gas-phase abstraction Ru(chd)(CO)3 + O → Ru(cyclo[CH2CHCHCHCHCH])(CO)3 + OH, chd: 1,3-cyclohexadiene; transition-state theory with Eckart tunneling on PW6B95-D3(BJ)//ωB97X-D3(BJ) (remark: not checked against measurements; in ωB97M-V at 300 °C it's limited by collisions, so only an upper bound; a far lower saddle may exist; overstated, as the saddle lies below the reactants; the pair may be trapped as a complex; a second search found a slower path, over a saddle); log10 of the high-pressure-limit rate constant (cm³ molecule⁻¹ s⁻¹) at 100 °C: -9.2; log10 of the high-pressure-limit rate constant (cm³ molecule⁻¹ s⁻¹) at 200 °C: -9.2; log10 of the high-pressure-limit rate constant (cm³ molecule⁻¹ s⁻¹) at 300 °C: -9.2; log10 of the high-pressure-limit rate constant (cm³ molecule⁻¹ s⁻¹) at 400 °C: -9.1
the gas-phase ligand exchange Cu(iPr-amd) + SiH2Cl2 → CuH + SiHCl2N(C(CH3)(NCH(CH3)2))(CH(CH3)2), iPr-amd: N,N'-diisopropylacetamidinate; transition-state theory with Eckart tunneling on r2SCAN-D4//ωB97X-D3(BJ) (remark: not checked against measurements; overstated, as the saddle lies below the reactants); log10 of the high-pressure-limit rate constant (cm³ molecule⁻¹ s⁻¹) at 100 °C: -11.2; log10 of the high-pressure-limit rate constant (cm³ molecule⁻¹ s⁻¹) at 200 °C: -12.2; log10 of the high-pressure-limit rate constant (cm³ molecule⁻¹ s⁻¹) at 300 °C: -12.9; log10 of the high-pressure-limit rate constant (cm³ molecule⁻¹ s⁻¹) at 400 °C: -13.3
gas-phase reaction InH(CH3)2 + H2 → InH2(CH3) + CH4; transition-state theory with Eckart tunneling on ωB97M-V//ωB97X-D3(BJ) (remark: this method missed its lab check on rates); log10 of the high-pressure-limit rate constant (cm³ molecule⁻¹ s⁻¹) at 100 °C: -31.5; log10 of the high-pressure-limit rate constant (cm³ molecule⁻¹ s⁻¹) at 200 °C: -27.5; log10 of the high-pressure-limit rate constant (cm³ molecule⁻¹ s⁻¹) at 300 °C: -24.9; log10 of the high-pressure-limit rate constant (cm³ molecule⁻¹ s⁻¹) at 400 °C: -22.9
gas-phase protolytic ligand exchange between Ga(CH3)3 and CH3C(O)OH forming Ga(CH3C(O)O)(CH3)2 and CH4; transition-state theory with Eckart tunneling on r2SCAN-D4//ωB97X-D3(BJ) (remark: the same calculation in ωB97M-V missed its lab check on rates; overstated, as the saddle lies below the reactants); log10 of the high-pressure-limit rate constant (cm³ molecule⁻¹ s⁻¹) at 100 °C: -9.5; log10 of the high-pressure-limit rate constant (cm³ molecule⁻¹ s⁻¹) at 200 °C: -9.9; log10 of the high-pressure-limit rate constant (cm³ molecule⁻¹ s⁻¹) at 300 °C: -10.6; log10 of the high-pressure-limit rate constant (cm³ molecule⁻¹ s⁻¹) at 400 °C: -11.1
the gas-phase protolysis In(CH3)I2 + HI → InI3 + CH4; transition-state theory with Eckart tunneling on CCSD(T)//ωB97X-D3(BJ) (remark: the same calculation in ωB97M-V missed its lab check on rates; its basis overbinds saddles with such heavy atoms, so the barrier is probably too low); log10 of the high-pressure-limit rate constant (cm³ molecule⁻¹ s⁻¹) at 100 °C: -20.1; log10 of the high-pressure-limit rate constant (cm³ molecule⁻¹ s⁻¹) at 200 °C: -18.8; log10 of the high-pressure-limit rate constant (cm³ molecule⁻¹ s⁻¹) at 300 °C: -17.9; log10 of the high-pressure-limit rate constant (cm³ molecule⁻¹ s⁻¹) at 400 °C: -17.3
reaction Sc(N(CH3)2)3(g) + SiH4(g) → Sc(N(CH3)2)2(SiH3)(g) + HN(CH3)2(g); transition-state theory with Eckart tunneling on r2SCAN-D4//ωB97X-D3(BJ) (remark: not checked against measurements); log10 of the high-pressure-limit rate constant (cm³ molecule⁻¹ s⁻¹) at 100 °C: -20.0; log10 of the high-pressure-limit rate constant (cm³ molecule⁻¹ s⁻¹) at 200 °C: -17.2; log10 of the high-pressure-limit rate constant (cm³ molecule⁻¹ s⁻¹) at 300 °C: -15.5; log10 of the high-pressure-limit rate constant (cm³ molecule⁻¹ s⁻¹) at 400 °C: -14.6
gas-phase abstraction Ir(CH3NC(CH3)NCH3)(CO)2 + NH2 → Ir(CH3NC(CH2)NCH3)(CO)2 + NH3, Me-amd: N,N'-dimethylacetamidinate; transition-state theory with Eckart tunneling on r2SCAN-D4//ωB97X-D3(BJ) (remark: not checked against measurements); log10 of the high-pressure-limit rate constant (cm³ molecule⁻¹ s⁻¹) at 100 °C: -13.9; log10 of the high-pressure-limit rate constant (cm³ molecule⁻¹ s⁻¹) at 200 °C: -13.8; log10 of the high-pressure-limit rate constant (cm³ molecule⁻¹ s⁻¹) at 300 °C: -13.6; log10 of the high-pressure-limit rate constant (cm³ molecule⁻¹ s⁻¹) at 400 °C: -13.5
gas-phase protolysis Ru(CH2CHCH2)2(cod) + HI → Ru(CH2CHCH2)(cod)I + CH3CHCH2, cod: 1,5-cyclooctadiene; transition-state theory with Eckart tunneling on PBE0-D3(BJ)//ωB97X-D3(BJ) (remark: the same calculation in ωB97M-V missed its lab check on rates); log10 of the high-pressure-limit rate constant (cm³ molecule⁻¹ s⁻¹) at 100 °C: -17.3; log10 of the high-pressure-limit rate constant (cm³ molecule⁻¹ s⁻¹) at 200 °C: -16.5; log10 of the high-pressure-limit rate constant (cm³ molecule⁻¹ s⁻¹) at 300 °C: -16.0; log10 of the high-pressure-limit rate constant (cm³ molecule⁻¹ s⁻¹) at 400 °C: -15.6
the gas-phase protolysis TaI5 + CH3CH2OH → Ta(CH3CH2O)I4 + HI; transition-state theory with Eckart tunneling on PW6B95-D3(BJ)//ωB97X-D3(BJ) (remark: the same calculation in ωB97M-V missed its lab check on rates); log10 of the high-pressure-limit rate constant (cm³ molecule⁻¹ s⁻¹) at 100 °C: -14.2; log10 of the high-pressure-limit rate constant (cm³ molecule⁻¹ s⁻¹) at 200 °C: -14.3; log10 of the high-pressure-limit rate constant (cm³ molecule⁻¹ s⁻¹) at 300 °C: -14.4; log10 of the high-pressure-limit rate constant (cm³ molecule⁻¹ s⁻¹) at 400 °C: -14.4
bimolecular gas-phase exchange ReF6 + Al(C2H5)3 → Re(C2H5)F5 + Al(C2H5)2F; transition-state theory with Eckart tunneling on PW6B95-D3(BJ)//ωB97X-D3(BJ) (remark: not checked against measurements; strong spin-orbit coupling is left out); log10 of the high-pressure-limit rate constant (cm³ molecule⁻¹ s⁻¹) at 100 °C: -15.8; log10 of the high-pressure-limit rate constant (cm³ molecule⁻¹ s⁻¹) at 200 °C: -15.8; log10 of the high-pressure-limit rate constant (cm³ molecule⁻¹ s⁻¹) at 300 °C: -15.8; log10 of the high-pressure-limit rate constant (cm³ molecule⁻¹ s⁻¹) at 400 °C: -15.7
the gas-phase protolysis SiHCl(OCH3)2 + CH3OH → SiH(OCH3)3 + HCl; transition-state theory with Eckart tunneling on PW6B95-D3(BJ)//ωB97X-D3(BJ) (remark: the same calculation in ωB97M-V missed its lab check on rates); log10 of the high-pressure-limit rate constant (cm³ molecule⁻¹ s⁻¹) at 100 °C: -22.5; log10 of the high-pressure-limit rate constant (cm³ molecule⁻¹ s⁻¹) at 200 °C: -20.9; log10 of the high-pressure-limit rate constant (cm³ molecule⁻¹ s⁻¹) at 300 °C: -19.9; log10 of the high-pressure-limit rate constant (cm³ molecule⁻¹ s⁻¹) at 400 °C: -19.1
bimolecular gas-phase exchange ReF6 + BH3 → ReHF5 + BH2F; transition-state theory with Eckart tunneling on PBE0-D3(BJ)//ωB97X-D3(BJ) (remark: not checked against measurements; strong spin-orbit coupling is left out); log10 of the high-pressure-limit rate constant (cm³ molecule⁻¹ s⁻¹) at 100 °C: -16.7; log10 of the high-pressure-limit rate constant (cm³ molecule⁻¹ s⁻¹) at 200 °C: -15.8; log10 of the high-pressure-limit rate constant (cm³ molecule⁻¹ s⁻¹) at 300 °C: -15.2; log10 of the high-pressure-limit rate constant (cm³ molecule⁻¹ s⁻¹) at 400 °C: -14.8
Ga(CH3CH)(C2H5)2 + CHF3 abstraction channel of the gas-phase Ga(C2H5)3 + CF3 reaction; transition-state theory with Eckart tunneling on PBE0-D3(BJ)//ωB97X-D3(BJ); log10 of the high-pressure-limit rate constant (cm³ molecule⁻¹ s⁻¹) at 100 °C: -15.2; log10 of the high-pressure-limit rate constant (cm³ molecule⁻¹ s⁻¹) at 200 °C: -15.0; log10 of the high-pressure-limit rate constant (cm³ molecule⁻¹ s⁻¹) at 300 °C: -14.8; log10 of the high-pressure-limit rate constant (cm³ molecule⁻¹ s⁻¹) at 400 °C: -14.6
the gas-phase silylation Mo((CH3)3CN)2Cl2 + SiH4 → Mo((CH3)3CN)2(SiH3)Cl + HCl; transition-state theory with Eckart tunneling on r2SCAN-D4//ωB97X-D3(BJ) (remark: not checked against measurements); log10 of the high-pressure-limit rate constant (cm³ molecule⁻¹ s⁻¹) at 100 °C: -31.1; log10 of the high-pressure-limit rate constant (cm³ molecule⁻¹ s⁻¹) at 200 °C: -27.4; log10 of the high-pressure-limit rate constant (cm³ molecule⁻¹ s⁻¹) at 300 °C: -24.9; log10 of the high-pressure-limit rate constant (cm³ molecule⁻¹ s⁻¹) at 400 °C: -23.1
reaction WOCl4 + HN(CH3)2 → WO(N(CH3)2)Cl3 + HCl in the gas phase; transition-state theory with Eckart tunneling on CCSD(T)//ωB97X-D3(BJ) (remark: the same calculation in ωB97M-V missed its lab check on rates; its basis overbinds saddles with such heavy atoms, so the barrier is probably too low); log10 of the high-pressure-limit rate constant (cm³ molecule⁻¹ s⁻¹) at 100 °C: -17.4; log10 of the high-pressure-limit rate constant (cm³ molecule⁻¹ s⁻¹) at 200 °C: -16.8; log10 of the high-pressure-limit rate constant (cm³ molecule⁻¹ s⁻¹) at 300 °C: -16.4; log10 of the high-pressure-limit rate constant (cm³ molecule⁻¹ s⁻¹) at 400 °C: -16.1
gas-phase silylation SiH(N(CH3)2)3 + Si2H6 → CH3N(CH3)SiH(SiH3)N(CH3)CH3 + SiH3N(CH3)2; transition-state theory with Eckart tunneling on r2SCAN-D4//ωB97X-D3(BJ) (remark: not checked against measurements); log10 of the high-pressure-limit rate constant (cm³ molecule⁻¹ s⁻¹) at 100 °C: -40.4; log10 of the high-pressure-limit rate constant (cm³ molecule⁻¹ s⁻¹) at 200 °C: -35.3; log10 of the high-pressure-limit rate constant (cm³ molecule⁻¹ s⁻¹) at 300 °C: -31.9; log10 of the high-pressure-limit rate constant (cm³ molecule⁻¹ s⁻¹) at 400 °C: -29.5
the gas-phase ligand exchange Ti(N(CH3)2)4 + SiH2I2 → Ti(N(CH3)2)3I + SiH2IN(CH3)2; transition-state theory with Eckart tunneling on PW6B95-D3(BJ)//ωB97X-D3(BJ) (remark: not checked against measurements; part of the path wasn't followed, so the barrier may be higher; overstated, as the saddle lies below the reactants); log10 of the high-pressure-limit rate constant (cm³ molecule⁻¹ s⁻¹) at 100 °C: -15.0; log10 of the high-pressure-limit rate constant (cm³ molecule⁻¹ s⁻¹) at 200 °C: -15.5; log10 of the high-pressure-limit rate constant (cm³ molecule⁻¹ s⁻¹) at 300 °C: -15.7; log10 of the high-pressure-limit rate constant (cm³ molecule⁻¹ s⁻¹) at 400 °C: -15.9
gas-phase protolytic ligand exchange between ReF6 and CH3CH(CH3)OH forming Re(CH3CH(CH3)O)F5 and HF; transition-state theory with Eckart tunneling on ωB97M-V//ωB97X-D3(BJ) (remark: this method missed its lab check on rates; strong spin-orbit coupling is left out); log10 of the high-pressure-limit rate constant (cm³ molecule⁻¹ s⁻¹) at 100 °C: -19.9; log10 of the high-pressure-limit rate constant (cm³ molecule⁻¹ s⁻¹) at 200 °C: -19.0; log10 of the high-pressure-limit rate constant (cm³ molecule⁻¹ s⁻¹) at 300 °C: -18.4; log10 of the high-pressure-limit rate constant (cm³ molecule⁻¹ s⁻¹) at 400 °C: -18.0
gas-phase reaction Mo(N(CH3)2)4 + cyclo[NHSiH2NHSiH2] → Mo(cyclo[NSiH2NHSiH2])(N(CH3)2)3 + HN(CH3)2, second reactant: a molecular model of a silazane ring of two Si; surface modeled: silicon nitride; transition-state theory with Eckart tunneling on PW6B95-D3(BJ)//ωB97X-D3(BJ) (remark: not checked against measurements; a structure keeps a stray imaginary mode); log10 of the high-pressure-limit rate constant (cm³ molecule⁻¹ s⁻¹) at 100 °C: -21.9; log10 of the high-pressure-limit rate constant (cm³ molecule⁻¹ s⁻¹) at 200 °C: -20.6; log10 of the high-pressure-limit rate constant (cm³ molecule⁻¹ s⁻¹) at 300 °C: -19.7; log10 of the high-pressure-limit rate constant (cm³ molecule⁻¹ s⁻¹) at 400 °C: -19.0
gas-phase silylation Cu(hfac)(cod) + SiH4 → Cu(SiH3)(cod) + Hhfac, Hhfac: hexafluoroacetylacetone (enol), cod: 1,5-cyclooctadiene, hfac: hexafluoroacetylacetonate; transition-state theory with Eckart tunneling on r2SCAN-D4//ωB97X-D3(BJ) (remark: not checked against measurements); log10 of the high-pressure-limit rate constant (cm³ molecule⁻¹ s⁻¹) at 100 °C: -28.7; log10 of the high-pressure-limit rate constant (cm³ molecule⁻¹ s⁻¹) at 200 °C: -25.3; log10 of the high-pressure-limit rate constant (cm³ molecule⁻¹ s⁻¹) at 300 °C: -23.2; log10 of the high-pressure-limit rate constant (cm³ molecule⁻¹ s⁻¹) at 400 °C: -21.6
the gas-phase ligand exchange Ni(CH3)Cl + Al(CH3)3 → Ni(CH3)2 + Al(CH3)2Cl; transition-state theory with Eckart tunneling on PBE0-D3(BJ)//ωB97X-D3(BJ) (remark: not checked against measurements; overstated, as the saddle lies below the reactants); log10 of the high-pressure-limit rate constant (cm³ molecule⁻¹ s⁻¹) at 100 °C: -10.2; log10 of the high-pressure-limit rate constant (cm³ molecule⁻¹ s⁻¹) at 200 °C: -11.0; log10 of the high-pressure-limit rate constant (cm³ molecule⁻¹ s⁻¹) at 300 °C: -11.5; log10 of the high-pressure-limit rate constant (cm³ molecule⁻¹ s⁻¹) at 400 °C: -11.9
gas-phase reaction SiH3N(CH3)2 + PH3 → PH2SiH3 + HN(CH3)2; transition-state theory with Eckart tunneling on PW6B95-D3(BJ)//ωB97X-D3(BJ) (remark: the same calculation in ωB97M-V missed its lab check on rates); log10 of the high-pressure-limit rate constant (cm³ molecule⁻¹ s⁻¹) at 100 °C: -32.6; log10 of the high-pressure-limit rate constant (cm³ molecule⁻¹ s⁻¹) at 200 °C: -28.6; log10 of the high-pressure-limit rate constant (cm³ molecule⁻¹ s⁻¹) at 300 °C: -26.0; log10 of the high-pressure-limit rate constant (cm³ molecule⁻¹ s⁻¹) at 400 °C: -24.1
bimolecular gas-phase exchange Ti(CH3)Cl3 + Zn(C2H5)2 → Ti(C2H5)Cl3 + Zn(C2H5)(CH3); transition-state theory with Eckart tunneling on ωB97M-V//ωB97X-D3(BJ) (remark: not checked against measurements; a lower saddle may exist); log10 of the high-pressure-limit rate constant (cm³ molecule⁻¹ s⁻¹) at 100 °C: -19.8; log10 of the high-pressure-limit rate constant (cm³ molecule⁻¹ s⁻¹) at 200 °C: -19.1; log10 of the high-pressure-limit rate constant (cm³ molecule⁻¹ s⁻¹) at 300 °C: -18.6; log10 of the high-pressure-limit rate constant (cm³ molecule⁻¹ s⁻¹) at 400 °C: -18.2
the gas-phase protolysis SiHCl2OH + H2O → SiHCl(OH)2 + HCl; transition-state theory with Eckart tunneling on ωB97M-V//ωB97X-D3(BJ) (remark: this method missed its lab check on rates; part of the path wasn't followed, so the barrier may be higher); log10 of the high-pressure-limit rate constant (cm³ molecule⁻¹ s⁻¹) at 100 °C: -21.8; log10 of the high-pressure-limit rate constant (cm³ molecule⁻¹ s⁻¹) at 200 °C: -20.1; log10 of the high-pressure-limit rate constant (cm³ molecule⁻¹ s⁻¹) at 300 °C: -19.1; log10 of the high-pressure-limit rate constant (cm³ molecule⁻¹ s⁻¹) at 400 °C: -18.3